Computed values

Au₃GaTe₄ (I-42m); DFT-HSE06; calculated bandgap energy 0.00 eV
CaAu2Sn2 (C2/m); DFT-r2SCAN; heat of formation -0.50 eV per atom
BC₂MoW (Pmm2), superlattice with 2/2 periodicity; PET-MAD-S 1.6 (machine-learned potential); heat of formation 0.28 eV per atom
BZr₂ (R-3m); DFT-r2SCAN; lattice parameter a 3.205 angstrom; c 34.46 angstrom; density ρ 6.282 g/cm3; mean nearest-neighbor separation 2.505 angstrom; mean nearest-neighbour (NN) distance of zirconium for a coordination number of 6 2.850 angstrom
cubic LaAlO3 (Pm-3m); DFT (LDA); effective mass of electrons 0.51 m_e
NbPt₂Si₂Ti (Pmc2₁), superlattice with 1/1 periodicity; DFT-r2SCAN (remark: doubtful: the average over energy may be far from the value at the Fermi level itself, and can even change the other way); density of states within about 0.4 eV of the Fermi energy 0.507 states/eV per atom
CuPdSe₄ (P2/m); HSEsol; calculated bandgap energy 0.00 eV
AgAl₂HgO₄ (P-6m2); SevenNet-l3i5 (machine-learned potential); heat of formation -1.90 eV per atom